Simulation summary

Ru3NbTaW [P4mm, #99] by MACE-MPA-0 (machine-learned potential) → elastic constant C44 51.34 GPa, Poisson's ratio (Hill average) 0.343, longitudinal speed of sound in a polycrystal 4.739 km/s, transverse speed of sound in a polycrystal 2.317 km/s, elastic Debye temperature 309.1 K
CdHgZn2Te4 [I-4] by Stillinger-Weber (force field) → elastic constant C44 23.09 GPa, Poisson's ratio (Hill average) 0.327, longitudinal speed of sound in a polycrystal 3.365 km/s, transverse speed of sound in a polycrystal 1.706 km/s, elastic Debye temperature 181.2 K
TaVPd2Al2 [P-4m2] by vdW-DF3-opt2 → elastic constant C44 66.50 GPa, Poisson's ratio (Hill average) 0.333, longitudinal speed of sound in a polycrystal 5.317 km/s, transverse speed of sound in a polycrystal 2.662 km/s, elastic Debye temperature 343.4 K
Cd2Hg2STe3 [P3m1] by PBEsol → elastic constant C44 11.26 GPa, Poisson's ratio (Hill average) 0.365, longitudinal speed of sound in a polycrystal 3.004 km/s, transverse speed of sound in a polycrystal 1.384 km/s, elastic Debye temperature 146.3 K
V3NbLu4Si4 [I-42m, #121] by SevenNet-l3i5 (machine-learned potential) → elastic constant C44 39.71 GPa, Poisson's ratio (Hill average) 0.360, longitudinal speed of sound in a polycrystal 4.041 km/s, transverse speed of sound in a polycrystal 1.892 km/s, elastic Debye temperature 238.5 K
Al2AgPt2Ru [P-4m2, #115] by PET-MAD-S 1.6 (machine-learned potential) → elastic constant C44 34.22 GPa, Poisson's ratio (Hill average) 0.421, longitudinal speed of sound in a polycrystal 4.161 km/s, transverse speed of sound in a polycrystal 1.533 km/s, elastic Debye temperature 198.7 K
RhWZr2 [P4/mmm, #123] by PET-OMat-S (machine-learned potential) → elastic constant C44 51.88 GPa, Poisson's ratio (Hill average) 0.350, longitudinal speed of sound in a polycrystal 4.711 km/s, transverse speed of sound in a polycrystal 2.262 km/s, elastic Debye temperature 287.2 K
GaPt2Mg [P4/mmm, #123] by PET-OMat-S (machine-learned potential) → elastic constant C44 58.49 GPa, Poisson's ratio (Hill average) 0.324, longitudinal speed of sound in a polycrystal 4.157 km/s, transverse speed of sound in a polycrystal 2.123 km/s, elastic Debye temperature 284.8 K